First-principles data

| Crystal | Symmetry | System | Functional | Remark | Result |
|---|---|---|---|---|---|
| CdMgS₃Zn | Imm2, #44 | - | PET-MAD-S 1.6 (machine-learned potential) | - | frequency of the lowest Γ-point optical mode (negative values denote imaginary frequencies) 59.90 cm^-1; average κL at 300 K 10.33 W m⁻¹ K⁻¹; average lattice thermal conductivity of the isotopically pure crystal at 300 K 10.72 W m⁻¹ K⁻¹ |
| Zr2Ti3VO2 | Imm2 | -3.6% uniaxial strain along [010] | GGA-PBEsol | - | cell volume per atom 13.7 Å3/atom |
| AlH₆NaSr | F-43m, #216 | - | LDA | doubtful: it includes the strain energy of another functional's geometry | enthalpy of formation -0.42 eV per atom |
| BrF₂Rb | R-3m, #166 | - | HSE06 | - | cell volume per atom 28.0 Å3/atom |